DFT results

| Crystal | System | Theory | Remark | Mean nearest-neighbor distance of Sn [Å] | Displacement of Sn from the lattice site [Å] | Mean nearest-neighbor distance of the replaced atom in the undoped host [Å] |
|---|---|---|---|---|---|---|
| Sn-substituted AlP (F-43m, 3.12% Sn occupancy on the Al site, 7.6×10²⁰ cm⁻³) | neutral dopants in a periodic supercell, lattice constants fixed at the undoped r2SCAN values, -43m site symmetry | r²SCAN | not checked against measurements | 2.506 | 0.00 | 2.372 |